At the DFT (PBEsol) level, Ga$_7$As$_2$P$_2$Sb$_3$ (P1) (remark: doubtful: the gap is so narrow that the bands may be inverted) shows a hole mass (harmonic mean over directions) of 0.056 m_e. At the DFT (PBEsol) level, a substitutional nitrogen impurity at the oxygen site (site 3 of 3) in BaSrNb$_2$O$_6$ (P4/mmm) (16.7% N doping) shows a density of states within about 0.4 eV of the Fermi level of 0.187 states/eV per atom. At the DFT (PBEsol) level, a (001) slab of TiO$_2$ (Pnma) (4.5 Å slab) shows a theoretical smallest direct gap of 2.253 eV. Measurements on bulk TiO2 (anatase, I41/amd) find a smallest direct gap of 3.5 eV. At the MACE-MPA-0 (machine-learned potential) level, the (110) surface of InAlN2 (I-42d) (4.9 Å film) shows a surface energy of 1.8 J/m². According to HSE06@PBE, a sheet of InGaS2 (P63mc) (1 layer) has a theoretical band gap of 2.9 eV. At the DFT (PBE) level, a (010) slab of PtNiGe$_2$ (Pmc2$_1$) (11.9 Å slab) shows a density of states within about 0.2 eV of the Fermi level of 0.536 states/eV per atom. At the DFT (PBE) level, a (010) slab of ZrSn$_2$ (Fddd) (9.7 Å slab) shows a work function of 4.2 eV. According to WC, Al$_3$GaN$_2$As$_2$ (Fmm2) (remark: doubtful: it includes the strain energy of another functional's geometry) has an energy of mixing from Ga2NAs and Al2NAs in the P-4m2 structure of -6.183 meV/atom. According to PBE+D3(BJ), a (11$\bar{2}$0) slab of Cd$_3$Hg$_2$S$_3$Se$_2$ (R3m) (4.3 Å slab) has an electron affinity of 3.8 eV. At the AM05 level, InGa2AlO6 (R3) (remark: doubtful) shows a hole mass (harmonic mean over directions) of 1.633 m_e. According to DFT (PBEsol), a (001) slab of C49 HfSi$_2$ (9.1 Å slab) has a density of states within about 0.2 eV of the Fermi level of 0.292 states/eV per atom. At the DFT-LDA level, YLuN$_2$ (P4/mmm) shows a lattice constant a of 3.355 Å, a lattice constant c of 4.744 Å, a density of 9.078 g/cm³, a mean distance to the nearest neighbour of 2.372 Å and a shortest distance between two atoms of 2.372 Å. At the r2SCAN+rVV10 level, a neutral missing germanium atom in PdNiGe (P4/nmm) (24-atom supercell) shows a density of states within about 0.4 eV of the Fermi level of 0.375 states/eV per atom. According to DFT (PBEsol), a neutral missing oxygen atom (next to 2 Mg and 4 Zn) in MgZn$_3$O$_4$ (Pm$\bar{3}$m) (vs. pure elements, 32 atoms/cell) has a defect formation energy of 4.8 eV. At the DFT (PBEsol) level, a substitutional tantalum impurity at the iridium site in rutile-type IrO$_2$ (substitution level 1/8) shows a density of states within about 0.4 eV of the Fermi level of 0.405 states/eV per atom. According to r2SCAN meta-GGA, a substitutional zirconium impurity at the yttrium site in YGe$_3$ (C2/c) (substitution level 1/8) has a lattice constant a of 3.993 Å, a lattice constant b of 20.89 Å, a lattice constant c of 3.899 Å, a mean distance from the doped site to its 10 nearest neighbours of 2.966 Å and a change in volume per atom of -1.685 %.